{"formula": "Pt2Au", "sg": "Immm", "xc": "rMS-RPBEl", "calculated bandgap energy [eV]": 0.00}
{"formula": "WPt2SSe5", "sg": "P3m1", "xc": "r2SCAN+rVV10", "crystal density [g/cm^3]": 8.702, "average nearest-neighbor distance ⟨d_NN⟩ [Å]": 2.497, "lattice parameter a [Å]": 3.579, "lattice parameter c [Å]": 17.22, "W-site bond length averaged over the 6 nearest neighbours [Å]": 2.575}
{"formula": "CsAcO2", "sg": "P63/mmc", "xc": "r2SCAN meta-GGA", "crystal density [g/cm^3]": 7.129, "average nearest-neighbor distance ⟨d_NN⟩ [Å]": 2.715, "lattice parameter a [Å]": 3.900, "lattice parameter c [Å]": 13.87, "O-site bond length averaged over the 3 nearest neighbours [Å]": 2.559}
{"formula": "β-HfMo2O8", "sg": "C2/c", "case": "+2% biaxial strain in the (001) plane", "xc": "HSE06 hybrid DFT", "calculated smallest valence-to-conduction band gap at the same k-point [eV]": 4.410}